crystal & space group & case & measured & functional & remark & result \\
\hline
MgCN2 & R-3m & -1% uniaxial strain along [11-20] & - & GLLB-SC & - & calculated bandgap energy 6.12 eV \\
MnPt$_5$ & Cmmm & - & - & PBEsol+SOC & - & N(E) within ~0.2 eV of E$_F$ 1.045 states/eV per atom; largest atomic spin magnetic moment 3.699 μB; largest orbital moment magnitude on any atom 0.031 μB \\
Mg$_2$HgO$_3$ & Cmcm & - & - & PET-OMat-S (machine-learned potential) & without LO-TO splitting & highest-frequency Γ mode without LO–TO splitting 519 cm⁻¹ \\
CsSrInCl$_6$ & P312 & - & - & r²SCAN+D3(BJ) & - & mean electronic dielectric constant ε$_∞$ 2.425; directionally averaged long-wavelength refractive index 1.557; double refraction (n$_e$ − n$_o$) -0.052 \\
SrCr$_2$C$_2$ & I4/mmm & - & - & r²SCAN+SOC & - & magnetization M 0.80 μB per atom \\
HgCd$_3$Se$_3$Te & P3m1 & - & - & PET-OMat-S (machine-learned potential) & without LO-TO splitting & highest-frequency Γ mode without LO–TO splitting 175 cm⁻¹ \\
SrBe$_2$P$_2$ & P$\bar{3}$m1 & - & - & PET-OMAD-S+D3(BJ) (machine-learned potential) & - & lowest optical-branch frequency at the BZ center (negative for an imaginary mode) 138.4 cm⁻¹; isotropic average of the lattice thermal conductivity tensor at 300 K 20.06 W/m-K; lattice contribution to the thermal conductivity normal to the c axis at 300 K 23.53 W/m-K; c-axis κ$_{lat}$ at 300 K 13.13 W/m-K; mean κ$_{lat}$ of the monoisotopic crystal at T = 300 K 20.18 W/m-K \\
HfNiGe & P6$_3$mc & - & - & DFT-LDA & - & ΔH$_f$ -0.82 eV/atom \\
Sr$_2$PbGeO$_4$ & Pmm2 & - & - & MACE-MPA-0 (machine-learned potential) & doubtful: it relaxed to a cell whose proportions differ from the given one's by over 8% & ΔH$_f$ -2.11 eV/atom \\
w-InN & - & +1.5% shear strain between [1-100] and [0001] & unstrained InN (wurtzite, P63mc): band gap = 0.7 eV (298 K, approximate) & hybrid DFT (HSE06) & - & calculated minimum direct band gap 0.718 eV; strain energy 0.254 meV atom⁻¹; shear stress σ$_s$ 0.936 GPa \\
SrCa2N2 & P-3m1 & - & - & DFT (PBEsol) & - & electron effective mass m* 0.26 mₑ \\
NaBa$_2$TlI$_6$ & R3 & - & - & PET-MAD-S 1.6 (machine-learned potential) & - & G$_H$ 2.35 GPa; Hill Young's modulus E$_H$ 6.65 GPa; C11 15.76 GPa; C12 13.33 GPa; C13 11.70 GPa; C33 16.04 GPa \\